According to DFT (r2SCAN), InGaZnO4 (R3m) with V on 11.1% of the Ga sites (1.4×10²¹ cm⁻³) (crystal with Ga and Zn in separate layers, periodic array of neutral dopants, at the undoped r2SCAN lattice, site symmetry m, no spin-orbit coupling) (remark: not checked against measurements; another form is close in energy, and other methods may prefer it) has a share of the conduction band edge on V of 1.2 % and a spin splitting of the conduction band edge (minority minus majority) of 0.015 eV.

At the ωB97M-V/SMD//B3LYP-D4 level, the aqueous cleavage of the B-O bond of BF2-OSi(OH)3 (a cluster model of borosilicate glass) by F⁻ (3 further explicit waters, etchant at 1 mol/L, associative path) (remark: this method missed its lab check; no saddle was found, so a constrained structure stands in for it) shows a Gibbs energy of the first transition state relative to the separated reactants (B-O forms and H transfer, 25 °C) of 8.7 kJ/mol.

According to r2SCAN-D4/SMD//B3LYP-D4, the H₃PO₄-assisted aqueous-phase reaction GeH(GeH₃)₂-GeH₃ + H2O (Ge–Ge cleavage, Ge cluster model) (1 M etchant, +3 explicit H2O, direct reaction, no adduct formed) (remark: this method missed its lab check; in ωB97M-V/SMD it lies below a neighboring minimum, so is no barrier from that side) has a Gibbs energy of the second transition state relative to the separated reactants (H transfer, 25 °C) of 149.2 kJ/mol.

According to DFT (r2SCAN), a N dopant on a C site adjacent to antisite C on the Si sublattice (N_C–C_Si) in 3C-SiC [#216] (3C polytype, charge +1, C3v symmetry, atom: the defect's C, with 3 C as neighbours) has an on-site force constant (stiffest axis, with all other atoms held) of 29.8 eV/Å², an on-site force constant (middle axis, with all other atoms held) of 29.3 eV/Å² and an on-site force constant (softest axis, with all other atoms held) of 17.7 eV/Å².

At the DFT (r2SCAN) level, an O vacancy near the monoclinic-HfO₂(001)/amorphous-SiO₂ interface (6.0 Å into the amorphous SiO2 from interface 1, total charge 0, reaction: Si-Si + HCl → Si-Cl + H-Si) (remark: one path at one site in one model; the reactants have a lower arrangement; not checked against measurements) shows an energy of the initial state relative to the neutral site alone and HCl in the gas of 0.23 eV.

According to HSE06-D3(BJ)//r2SCAN+rVV10 with a CCSD(T) cluster correction, the etch step (*O)SiF3 + HF(g) + MeOH(g) → *OH + CH3OH(g) + SiF4(g) (HF breaking the last Si-O back bond, with MeOH as the proton's relay; once the site has reacted with 2 HF) on amorphous SiO2 with 4.1 OH per nm² (at the Si that starts bonded to F at 1.56, F at 1.57, F at 1.57 and O at 1.60 Å, whose 1.60 Å bond breaks, 1.45 nm² cell) (remark: r2SCAN+rVV10 missed its lab check on barriers; a higher saddle may lie on the way; a lower path may exist; one patch of a glass that a learned potential made; one site of one small amorphous model; the saddle covers only a later part of the step; the surface is metastable, as it has a lower form) has an activation barrier (from the start of the path) of 0.90 eV and a transition-state energy (relative to the separated reactants) of -0.28 eV.

According to LAK ΔSCF on r2SCAN geometries, a Zn atom (with a share of the trapped electrons; neighbours O at 1.94, 1.95 and 2.07 Å; nearest metal Zn at 2.42 Å; 4.34 Å from the defect) at interstitial H (charge -1; as a hydroxyl; nearest metals Zn at 2.4 Å, Zn at 2.4 Å, In at 2.6 Å, Zn at 2.7 Å and In at 2.9 Å) in amorphous In-Zn oxide (In:Zn = 1:5) (remark: not checked against measurements; a learned potential made the glass; it may ionize in a larger cell; metals trap two of the electrons, and in HSE06 such forms are almost never as stable as charge +1; without the cell's charged background, about 0.2 eV higher per unit of positive charge) has a core-level Zn 2p binding-energy shift (relative to its element's mean in the defect-free film) of -0.02 eV.

At the DD-RSH-CAM level, a Pd dopant on a Hf site (Pd_Hf) in ordered Hf₀.₅Zr₀.₅O₂ [#2] (ordered phase of the alloy) shows a zero phonon line (electron capture at charge -1) of 3.53 eV, a relaxation energy (electron capture at charge -1) of 1.93 eV, a mean phonon energy (electron capture at charge -1) of 49 meV, a classical barrier to nonradiative capture (electron capture at charge -1) of 0.33 eV, an emission peak if radiative (electron capture at charge -1) of 1.60 eV and an emission width at 300 K (electron capture at charge -1) of 0.84 eV.

According to hybrid DFT (HSE06), an O-site vacancy adjacent to a Si dopant on a Zr site (V_O–Si_Zr) in monoclinic ZrO₂ [#14] (charge -1, spin 1/2, on the O site with 3 Zr at a mean 2.09 Å, about C1 symmetry, nucleus: O with 3 Zr at 2.06 to 2.15 Å, 2.95 Å from the atom with the most spin) has an isotropic ¹⁷O hyperfine coupling a of -12.4 MHz, an axial ¹⁷O hyperfine coupling b (A∥ = a + 2b) of -1.14 MHz, a quadrupole coupling eQVzz/h of ¹⁷O of -0.87 MHz, a field-gradient asymmetry η of 0.52, a net spin on the atom (in its Voronoi cell) of 0.020 electrons and a net s spin on the atom (in its PAW sphere) of 0.001 electrons.

At the LC-ωPBE-D3(BJ)/SMD//B3LYP-D4 level, the aqueous cleavage of the Si-Ge bond of SiH2(GeH3)-GeH3 (a cluster model of SiGe) by OH⁻ (6 further explicit waters, etchant at 1 mol/L, associative path) (remark: this method missed its lab check; ωB97M-V's barriers for Ge and SiGe are far above those from measured etch rates) shows a Gibbs energy barrier at 25 °C (largest rise from the reactants or any minimum reached first) of 69.9 kJ/mol and a log10 of the Eyring rate per bond in s⁻¹ (25 °C, 1 mol/L of etchant) of 0.6.

At the RPBE ΔSCF on r2SCAN+rVV10 geometries level, a surface W atom (bonded to 10 W, and to Al of the adsorbate; level with the adsorbate-free surface's top heavy atom; one of 3 alike) beside the adsorbed product of the step AlMe* → Al* + Me* (earlier: AlMe3 monomer dissociates at its bond to Me, then the fragment gives Me to the face) on bare W(110) (coverage 0.88 per nm²) (remark: its lab check passed, but had no case like this; the product may have lower forms) shows a core-level W 4f7/2 binding energy (from the Fermi level, calibrated to one measured line) of 30.98 eV and a core-level W 4f7/2 binding-energy shift (relative to the substrate's own line) of -0.41 eV.

At the DFT (r2SCAN) level, an O atom (bonded to 1 In and 2 Ga; 2.44 Å from the defect) at an O vacancy holding two H (charge 0; as two H on metals; the missing O was bonded to 1 In and 2 Ga; nearest metals In at 1.9 Å, Ga at 2.0 Å, Ga at 2.5 Å, Ga at 3.2 Å and Ga at 3.6 Å) in a-InGaZnO (In:Ga:Zn = 2:3:1) (remark: such values missed their lab check; a learned potential made the glass; includes a lasting rearrangement of the glass) shows a quadrupole coupling C_Q of ¹⁷O of 4.89 MHz and a field-gradient asymmetry η of 0.12.